Simulation summary

compound & symmetry & system & theory & remark & result \\
\hline
α-GaN & - & phosphorus dopant on a nitrogen site paired with beryllium at an interstitial site, charge +2, Cs symmetry, local vibrational mode: the 2nd highest of 6 & HSE06 at r2SCAN's lattice & may lie within the host's longitudinal optical band & harmonic frequency ω 796 cm-1 \\
adsorbate-free Ta(110) surface & - & ordered monolayer of the sulfonic acid C4H10O3S (R-SO3H → RSO3* + ½ H2, R = butyl) & r2SCAN+rVV10 on rev-vdW-DF2 geometries & not checked against measurements; a small difference, which magnifies errors & grafting energy per additional molecule between grafting densities of 3.72 and 4.35 nm⁻² (negative = favourable) -2.7 eV; grafting energy per additional molecule between grafting densities of 4.35 and 5.21 nm⁻² (negative = favourable) -2.6 eV \\
SnO$_{2}$ & P4$_{2}$/mnm, No. 136 & rutile-type structure, in shear on (110) along [001], other stresses relaxed & r2SCAN & - & elastic strain energy per atom at a shear strain of 21% 157.9 meV/atom; elastic strain energy per atom at a shear strain of 24.5% 210.3 meV/atom; elastic strain energy per atom at a shear strain of 28% 267.1 meV/atom; elastic strain energy per atom at a shear strain of 31.5% 324.6 meV/atom \\
Rh in place of one Ni atom 0.7 Å below the Ni-terminated δ-Ni2Si(100) surface & - & axes b < a < c & RPBE on rescaled rev-vdW-DF2 geometries & the same calculation in rev-vdW-DF2 missed its lab check on pure metals & segregation energy E$_{seg}$ with respect to the same type of site at a depth of 3.8 Å (negative if this site is favoured) 0.00 eV \\
amorphous 1:3:6 indium-gallium-zinc oxide & - & O atom (neighbours Zn at 1.94 Å (which has 4 O), Zn at 1.96 Å (4 O), Zn at 1.97 Å (4 O), In at 2.36 Å (6 O)), defect-free, quenched sample 8, 1 eV broadening, energy scale calibrated to ZnO's measured peak & r2SCAN with a full core hole & such values missed their lab check; a learned potential made the glass & E$_{onset}$ (O K-edge, σ = 0.25 Mb) 531.91 eV; centre of gravity of the oxygen K-edge X-ray absorption spectrum over 528–548 eV 538.55 eV; E$_{peak}$ (O K-edge XAS, peak 1 of 4) 533.9 eV; photon energy of O K-edge absorption peak 2 of 4 535.3 eV; energy of the 3rd of 4 absorption maxima at the oxygen K edge 538.6 eV; energy position of peak 4 of 4 in the O K-edge X-ray absorption near-edge structure 544.5 eV \\
a-In-Ga-O (cation ratio In:Ga = 1:5) & - & O atom (bonded to 3 Ga at 1.81 to 1.89 Å), defect-free, quenched sample 3 & r2SCAN & such values missed their lab check; a learned potential made the glass & C_Q(¹⁷O) 5.76 MHz; EFG asymmetry parameter η 0.08 \\
monoclinic Ga$_{2}$O$_{3}$ & - & zirconium dopant on a gallium site paired with the gallium vacancy, on the Ga site with 4 O neighbours at a mean 1.84 Å and the Ga site with 4 O neighbours at a mean 1.84 Å, net spin 2 μB at charge 0 and 1 μB at charge -1 & r2SCAN + one-dimensional multiphonon theory with HSE06 coupling & it has rearranged away from the named sites; one charge is never the lowest (negative U); such values missed their lab check badly, and real capture can be far faster & direct multiphonon electron capture cross-section at 300 K, charge state 0 1.9e-21 cm² \\
[Mg(SO$_{4}$)(H$_{2}$O)$_{5}$] = [Mg(SO$_{4}$)(OH)(H$_{2}$O)$_{4}$]⁻ + H⁺ in aqueous solution & - & ligand, in any protonation state: sulfate & r2SCAN-D4/SMD//B3LYP-D4 with no outer waters and a literature proton hydration energy & the same calculation in ωB97M-V/SMD missed its lab check; the method's mean absolute error on like measurements is 4.0 log units & pKa (25 °C) 14.7 \\
OH-terminated α-cristobalite SiO$_{2}$(101) with 4.9 single Si-OH groups per nm² & - & band of the bend of OH bonded to Si (mixed with the Si-O stretch of OH bonded to Si; 3 modes per cell) at the reacting site after the step Al-O-H* + HfCl4 → Al-O-HfCl3* + HCl (earlier: AlMe3 monomer binds at O-H and loses Me as CH4, then H2O replaces the grafted group's Me with OH, releasing CH4 (twice)), 1.6 nm² cell & r2SCAN+rVV10 & such values missed their lab check in r2SCAN+rVV10; the product may have lower forms & intensity-weighted band center in the harmonic approximation 878 cm-1 \\
arsenic dangling bond backed by two gallium atoms in the vicinity of the interface of Al$_{2}$O$_{3}$ with arsenic-terminated GaAs(001) & - & 0.7 Å into the GaAs from interface 1, the upper As-terminated (001) face of GaAs against Al2O3, total charge +1, reaction: As-H + H in a bond of the channel → bare As + H2 & r2SCAN & one path at one site in one model; the bonds that change differ from those named; only one step of a longer route, starting from an intermediate; a lower spin state wasn't relaxed; only H's modes are counted, with one too many at the saddle; not checked against measurements & zero-point energy of the transition state minus that of the reactant state, with hydrogen -0.110 eV; zero-point correction to the forward migration or reaction barrier for ²H -0.078 eV; zero-point energy correction to the reverse barrier for hydrogen -0.044 eV; zero-point energy correction to the reverse barrier for deuterium -0.031 eV; ZPE correction to the reaction energy (H) -0.066 eV; reaction-energy shift from zero-point motion for ²H -0.047 eV \\
ZB InP & - & beryllium dopant on an indium site paired with a phosphorus-on-indium antisite defect, charge -1, Cs symmetry, local vibrational mode: the 2nd highest of 13 found about its light atoms & r2SCAN & further local modes may be missing; the cell may be too small & harmonic frequency ω 458 cm-1; harmonic mode frequency ω (64-site supercell, Brillouin zone sampled at one point) 467 cm-1 \\
gas-phase abstraction Ir(EtCp)(CO)2 + H → Ir(cyclo[C(CHCH3)CHCHCHCH])(CO)2 + H2 & - & - & r2SCAN-D4//ωB97X-D3(BJ) & the same calculation in ωB97M-V missed its lab check on activation energies & doublet TS enthalpy relative to isolated reactants (T = 298 K) -8.1 kJ/mol \\
aqueous [Ca(C2H3O2)(OH)(H2O)4] & - & distorted capped octahedral, singlet, ligand bound by 2 carboxyl O; ligand, in any protonation state: acetate & ωB97M-V/SMD//B3LYP-D4 with no outer waters & - & q$_{IAO}$(Ca) 1.76 e; intrinsic atomic orbital charge on the acetate ligand -0.91 e; mean IAO partial charge on the H₂O ligands -0.02 e; hydroxo ligand charge q(OH) from IAO population analysis -0.77 e; q$_{IAO}$(most positive H) 0.430 e \\
HfB$_{2}$ & P6/mmm, No. 191 & AlB2-type structure, in tension along [2-1-10], other stresses relaxed & r2SCAN & past the first instability in r2SCAN & energy relative to the unstrained structure at 12.5% tensile strain 215.7 meV/atom; energy relative to the unstrained structure at 15% tensile strain 294.0 meV/atom; energy relative to the unstrained structure at 17.5% tensile strain 378.5 meV/atom; energy relative to the unstrained structure at 20% tensile strain 467.1 meV/atom; energy relative to the unstrained structure at 22.5% tensile strain 558.3 meV/atom; energy relative to the unstrained structure at 25% tensile strain 650.3 meV/atom \\
bare Cu(111) slab & - & B atom (in BCl2; bonded to 2 Cl, and to 3 Cu of the surface) of the adsorbed product of the step BCl3 → BCl2* + Cl*, coverage 1.14 per nm² & r2SCAN ΔSCF on r2SCAN+rVV10 geometries & its lab check passed, but had no case like this; the product may have lower forms & B 1s core-level binding energy relative to E$_{F}$ (calibrated against one experimental peak) 190.24 eV \\
wurtzite Al$_{0.67}$Sc$_{0.33}$N(0001) film sandwiched between two Mo(110) electrodes under short-circuit boundary conditions & - & 8 cation planes thick, ordered alloy with zigzag chains of the rarer cation, bcc Mo strained to fit the film, abrupt single-domain model, with 1 N removed and 1 O added for each outermost cation at its top interface, polarized away from the top interface, at the interface that the polarization points toward & r2SCAN+rVV10 & not checked against measurements & areal density of N(film)–Mo(electrode) contacts 1.2 per nm²; d$_{min}$(N_film–Mo_electrode) 2.62 angstrom; average N(film)–Mo(electrode) contact distance 2.62 angstrom; areal density of Al(film)–Mo(electrode) contacts 19.3 per nm²; d$_{min}$(Al_film–Mo_electrode) 2.74 angstrom; average Al(film)–Mo(electrode) contact distance 2.99 angstrom \\
ScAl & Pm-3m, No. 221 & osmium dopant on a scandium site & r2SCAN & - & QTAIM atomic charge q(Os) -4.00 e; magnetic moment on the Os atom 0 μ_B; relaxation volume -6.3 Å^3; minimum Os-Al distance 2.58 angstrom; minimum Os-Sc distance 2.78 angstrom \\
Mo at the coincidence interface of Ru(0001) with N-terminated WC-type TaN(0001) & - & one solute atom per 1.01 nm², matched at 16:13 surface cells, rotated by 13.9°, TaN strained by 2.2% and 2.2% & r2SCAN & not checked against measurements; an idealized interface, with no sites tried inside the TaN; the fracture surfaces are metastable & surface segregation energy E$_{seg}$^surf relative to substitution in bulk Ru, solute on the Ru fracture surface (negative if bound) -0.41 eV \\
gas-phase dissociative electron attachment e⁻ + Cu(acac)(py) → Cu(acac)⁻ + pyridine & - & acac: acetylacetonato, py: pyridine & ωB97M-V//ωB97X-D3(BJ) & not checked against measurements & thermodynamic energy threshold E$_{thr}$ at 0 K 1.01 eV \\
a-Ga-Zn-O (cation ratio Ga:Zn = 2:1) & - & Zn atom (bonded to 4 O at 1.95 to 2.09 Å), defect-free, quenched sample 7 & HSE06 on r2SCAN geometries & such values missed their lab check; a learned potential made the glass & C_Q(⁶⁷Zn) 33.5 MHz \\
CH$_{3}$CH$_{2}$I(a) → C$_{2}$H$_{5}$(a) + I(a) on the Ru(0001) surface with a preadsorbed fluorine density of 11.8 atoms/nm² & - & 1.02 nm² cell & r2SCAN+rVV10//rev-vdW-DF2 & not checked against measurements; the layer rearranges into a higher form than its reference, and a lower one may exist & ΔE$_{r}$ (each adsorbed species calculated separately) 0.14 eV \\
Ti$_{2}$AlC & P6$_{3}$/mmc, No. 194 & vacancy-mediated migration of nickel, on Al's site, paired with a vacancy of Al & PBEsol on r2SCAN geometries & not checked against measurements & E$_{b}$(solute–vacancy), with E$_{b}$ > 0 for attraction 0.23 eV \\
cubic BN (F-43m) with Sn on 3.12% of the B sites (2.7×10²¹ cm⁻³) & - & periodic array of neutral dopants, at the undoped r2SCAN lattice, no spin-orbit coupling & HSE06 on r2SCAN geometries & not checked against measurements & doping-induced valence band edge shift (aligned at the host cores) -0.022 eV; unfolded weight at the valence band edge E$_{v}$ 92 %; Sn contribution to the valence band maximum 2.6 %; CBM shift upon doping, with host-core alignment -0.300 eV; fraction of spectral weight preserved at the conduction band edge 96 %; Sn character at the bottom of the conduction band 13 % \\
Pt interstitial in a-InGaZnO$_{4}$ & - & charge +2, mean over cells & r2SCAN & not checked against measurements; a learned potential made the glass & migration barrier over 10 Å from the lowest-energy site 3.25 eV \\